Computed values

face-centered cubic Pt (110)/cubic SiGe (110) stack, lattice match 2 by r²SCAN+rVV10 (remark: this method failed a lab check: work of separation) → interfacial work of separation 4.29 J m⁻²
cubic YB<sub>12</sub> (110)/cubic CuI (110) stack by r²SCAN+rVV10 (remark: this method failed a lab check: work of separation) → interfacial work of separation 1.38 J m⁻²
face-centered cubic Pt (111)/orthorhombic AlInN<sub>2</sub> (010) [wurtzite (10-10)] stack by r²SCAN+rVV10 (remark: this method failed a lab check: work of separation) → interfacial work of separation 2.77 J m⁻²
orthorhombic FeAl<sub>3</sub>Si<sub>2</sub> (001)/cubic BaSnO<sub>3</sub> (100) stack by r²SCAN+rVV10 (remark: this method failed a lab check: work of separation) → interfacial work of separation 4.12 J m⁻²
tetragonal SnO<sub>2</sub> (101)/zircon-type HfSiO<sub>4</sub> (110) stack by r²SCAN+rVV10 → interfacial work of separation 2.18 J m⁻², shortest distance across the interface 1.65 Å, potential step due to the interface dipole -0.504 eV
P42/mnm ZnF2(100) on P42/mnm Bi2MgO6(100) by r²SCAN+rVV10 → interfacial work of separation 2.05 J m⁻², shortest distance across the interface 1.93 Å, potential step due to the interface dipole 0.0950 eV
orthorhombic FeAl<sub>3</sub>Si<sub>2</sub> (001)/cubic CuI (100) stack by r²SCAN+rVV10 (remark: this method failed a lab check: work of separation) → interfacial work of separation 1.27 J m⁻²
tetragonal Mo<sub>2</sub>N (001)/tetragonal GeO<sub>2</sub> (110) stack, lattice match 2 by r²SCAN+rVV10 (remark: this method failed a lab check: work of separation) → interfacial work of separation 2.38 J m⁻²